{"formula": "clean (010)-oriented NiSi surface (Pnma convention, b shorter than a and c)", "case": "surface Ni atom (bonded to 4 Si, and to C and Al of the adsorbate; 0.2 Å above the adsorbate-free surface's top heavy atom) beside reacted AlEt3 (split into C4H10Al (on Ni) and C2H5 (on Si)), adsorbed at a surface density of 0.89 × 10¹⁴ per cm²", "xc": "RPBE ΔSCF on r²SCAN+rVV10 geometries", "remark": "its lab check passed, but had no case like this; the thin slab distorts; the surface is metastable, as it has a lower form; other products may be lower", "ΔEB(Ni 2p3/2) relative to the substrate line [eV]": -0.51}